Calculated properties

Compound & Space group & Method & Result \\
\hline
tetragonal AuNi3Y2Si4 & P-4m2, tetragonal & r²SCAN & resistivity times mean free path along worst axis 21.4 ×10⁻¹⁶ Ω m² \\
hexagonal In2Pd6As & P-62m, hexagonal & r²SCAN & resistivity times mean free path along worst axis 17.7 ×10⁻¹⁶ Ω m² \\
orthorhombic Os2GdB2 & Fddd, orthorhombic & r²SCAN & resistivity times mean free path along worst axis 46.5 ×10⁻¹⁶ Ω m²; spin polarisation of current -12 % \\
tetragonal dichromium nitride & I4_1/amd, tetragonal & r²SCAN & resistivity times mean free path along worst axis 25.9 ×10⁻¹⁶ Ω m² \\